First-principles data

With AM05, we obtain for a Ge-for-Al substitution in Hf2Cr3Al (space group R-3m, #166) (1 out of 4) (remark: doubtful: it includes the strain energy of another functional's geometry) a substitution energy E_sub of -0.82 eV.